DFT results

- Pt<sub>2</sub>Ni<sub>3</sub>Sn<sub>4</sub> [No. 156], neutral Ni vacancy (next to 2 Pt and 6 Sn), 36-atom cell: PBEsol+DMFT max. long-lived d moment (PM state) 0.072 μB, largest instantaneous d-electron local moment 0.989 μB
- L21 TiCo<sub>2</sub>Al, substitutional Nb on the Al site, 12.5% Nb: PBEsol+DMFT max. long-lived d moment (PM state) 0.435 μB, largest instantaneous d-electron local moment 1.730 μB